Computed values

formula  symmetry  theory  remark  enthalpy of mixing ΔH_mix from the R3m end members GaAlNP and GaAlNAs [meV atom⁻¹]
monoclinic Ga₂Al₂N₂AsP  No. 6  AM05  doubtful: it includes the strain energy of another functional's geometry  4.234